Computed values

Task: estimate the PBEsol molecular dynamics result for one impact of a neutral 5 eV H atom on reconstructed bare β-Si₃N₄(0001) (incident along the normal, on a line that passes 1.78 Å from N 0.8 Å below the top and 0.46 Å from Si 1.9 Å below the top, slab at 0 K) (remark: not checked against measurements; one trajectory, not a mean).
Answer: exit energy of the reflected H 4.55 eV and retained energy fraction of reflected H 90.9 %

Task: estimate the r2SCAN molecular dynamics result for one impact of a neutral 25 eV H atom on free monolayer of h-BN (incident along the normal, aimed at a point 0.1 Å from the highest B atom, on a line that passes 0.10 Å from B at the top and 1.38 Å from N at the top, slab at 0 K) (remark: not checked against measurements; one trajectory, not a mean).
Answer: exit energy of the reflected H 18.98 eV, retained energy fraction of reflected H 75.9 %, θ_f (scattered H, from normal) 25 ° and angle between the incident and final velocities of the scattered H 155 °

Q: What does r2SCAN molecular dynamics give for one impact of a neutral 25 eV H atom on rearranged form of amorphous Al2O3 with F (incident along the normal, on a line that passes 1.32 Å from F 0.7 Å above the top and 1.45 Å from Al 0.5 Å below the top, slab at 0 K) (remark: not checked against measurements; one trajectory, not a mean; a learned potential made the glass)?
A: The exit energy of the reflected H is 21.78 eV, the retained energy fraction of reflected H is 87.1 %, the θ_f (scattered H, from normal) is 55 ° and the angle between the incident and final velocities of the scattered H is 125 °.